Simulation summary

rev-vdW-DF2 predicts that solid Ga2(C6H14N3)2(Et)4 (molecular solid, P-1, 1 f.u. per primitive cell) has an average length of the Ga–C bonds of 2.022 angstrom, an average length of the Ga–N bonds of 2.146 angstrom, a smallest intermolecular N–H separation of 2.66 angstrom, a shortest intermolecular H···H distance of 2.22 angstrom and a smallest intermolecular C–H separation of 2.83 angstrom.

rev-vdW-DF2 gives solid Ga(BH4)(Me)2 (molecular solid, space group P212121, 4 formula units in the primitive cell) an average length of the Ga–C bonds of 1.952 angstrom, an average length of the Ga–B bonds of 2.295 angstrom, a smallest intermolecular C–B separation of 3.44 angstrom, a smallest intermolecular C–H separation of 2.94 angstrom, a shortest intermolecular H···H distance of 2.38 angstrom and a smallest intermolecular Ga–B separation of 3.34 angstrom.

rev-vdW-DF2 gives solid Ga(C9H21Sb)(tBu)3 (C9H21Sb has SMILES C[CH](C)[Sb]([CH](C)C)[CH](C)C) (molecular crystal, space group P21/c, Z = 4 in the primitive cell) an average length of the Ga–C bonds of 2.061 angstrom, an average length of the Ga–Sb bonds of 2.930 angstrom, a shortest intermolecular H···H distance of 2.02 angstrom, a smallest intermolecular C–H separation of 2.71 angstrom and a shortest intermolecular C···C distance of 3.49 angstrom.